DFT results

Si2N2O (Cmc2_1), complex formed by an oxygen-on-nitrogen antisite and a silicon vacancy defect, charge 0, spin 1/2, about C1 symmetry, nucleus: Si with 1 O at 1.61 Å and 3 N at 1.69 to 1.79 Å, 2.51 Å from the atom with the most spin | PBEsol on HSE06 geometries | net spin within the atom's Voronoi cell: 0.014 electrons
unimolecular decomposition of the free TaCl4 cation to Cl + TaCl3⁺ | ωB97M-V//ωB97X-D3(BJ) (remark: not checked against measurements) | 0 K dissociation energy: 4.71 eV
wet chemical oxidation of the In-As bond in InAs (cluster model In(OH)2(H2O)-AsH2) by HO2⁻ in water, with 3 extra water molecules treated explicitly, 1 mol L⁻¹ etchant, oxidation via a multistep mechanism | ωB97M-V/C-PCM//B3LYP-D4 (remark: this method missed its lab check; probably too high, as this functional overestimates saddles with a long O-O bond; includes the metal's uptake of water; the metal may hold too few waters) | Gibbs energy of the first transition state relative to the separated reactants (As-O forms and O-O breaks, 25 °C): 60.2 kJ/mol
the reaction Al(C2H5)2(dmap)* → Al(C2H5)2* + dmap* on Al/Ni-terminated NiAl(110), dmap: 1-dimethylamino-2-propoxide | RPBE//rev-vdW-DF2 | ETS − E(gas-phase reactant): 0.81 eV
crystalline germanium (Fd-3m) with 8.1×10²⁰ cm⁻³ of nitrogen impurities occupying 1.85% of the lattice sites, non-SOC calculation, ordered array of neutral impurities, host at its undoped r2SCAN lattice constants, conduction band edge defined at L | TASK on r2SCAN geometries (remark: not checked against measurements; the band edge that is followed isn't the host's outermost in this method) | calculated host bandgap before doping: 0.786 eV
niobium- and nitrogen-doped tetragonal Hf0.5Zr0.5O2 (space group P42/nmc) with Nb on 12.5% of the cation sites and N on 6.25% of the anion sites, zero external stress, random alloy modelled by one Hf14Zr14Nb4O60N4 SQS | r2SCAN+rVV10 | mass density: 8.013 g/cm³ | effective IR-active phonon frequency: 189 1/cm
gaseous SnMe(OMe)3⁻, doublet, anion of: trimethoxo(methyl)tin | ωB97X-D3(BJ) | Hirshfeld charge of the tin atom: 0.44 e | Hirshfeld partial charge on the methyl (Me) ligand: -0.21 e | least positive Hirshfeld partial charge on a methoxide ligand: -0.42 e | max q_Hirshfeld(OMe ligand): -0.38 e | Hirshfeld spin on Sn: 0.55 | CH3 spin population (Hirshfeld): 0.06
a-InGaZnO (In:Ga:Zn = 3:1:2), O atom (bonded to 1 In and 2 Zn; 3.09 Å from the defect) at an O vacancy holding two H (charge +2; as one H on metal and a hydroxyl; the missing O was bonded to 2 In and 1 Ga; nearest metals In at 2.1 Å, In at 2.4 Å, Ga at 2.4 Å, Ga at 3.2 Å and Zn at 3.5 Å) | r²SCAN (remark: not checked against measurements; a learned potential made the glass; without the cell's charged background, about 0.2 eV higher per unit of positive charge; with the core hole its sign may differ) | initial-state contribution to the O 1s binding energy shift from the average over O atoms in the defect-free film: 0.01 eV | ΔEB(O 1s, initial state) with respect to the same site in the defect-free cell: 0.17 eV
gaseous HfCl(OMe)3, name: chlorotrimethoxohafnium | ωB97M-V//ωB97X-D3(BJ) | weight of O-centered 2p orbitals in the vertical-ionization hole orbital: 78 % | weight of H-centered 1s orbitals in the vertical-ionization hole orbital: 14 % | weight of C-centered 2p orbitals in the vertical-ionization hole orbital: 6 % | root-mean-square orbital radius r_rms of the electron removed by vertical ionization: 2.5 Å
hydroxylated (-111) surface of monoclinic ZrO2, with 4.5 bridging OH groups per nm², reaction O-[C4H12NSi]* + Ru(EtCp)2 → O-Ru(EtCp)* + [C4H12NSi]EtCp* (Ru(EtCp)2 = bis(ethylcyclopentadienyl)ruthenium) at a full inhibitor layer of bis(dimethylamino)dimethylsilane (bound by SiMe2(NMe2)2 + H* → SiC4H12N* + C2H7N; 2.3 per nm²), less one molecule per cell,, cell footprint 1.33 nm², gas pressure set to 10 Pa | transition-state theory on ωB97M-V//r2SCAN+rVV10 (remark: not checked against measurements; from a constrained structure, not a true saddle; the final products' energy is unknown; with estimated vibrations) | log10(net TOF / s⁻¹) at 150 °C, without competing reactions: -75.1 | log10(net TOF / s⁻¹) at 250 °C, without competing reactions: -60.5 | log10(net TOF / s⁻¹) at 350 °C, without competing reactions: -51.1
wurtzite GaN with B on 16.7% of the cation sites, (0001) film at +2% biaxial strain, one quasi-random Ga40B8N48 cell | GGA-PBEsol (remark: not checked against measurements) | electromechanical coupling factor kt²: 2.3 %
bare Co(0001), O atom (in C5MoO5; bonded to C and Mo) of reacted Mo(CO)6 (split into C5MoO5 (on Co) and CO (on Co)), coverage 1.19 per nm² | RPBE ΔSCF on r2SCAN+rVV10 geometries (remark: its lab check passed, but had no case like this; other products may be lower) | binding energy Eb of the oxygen 1s level with respect to the Fermi energy after calibration to one experimental line: 531.05 eV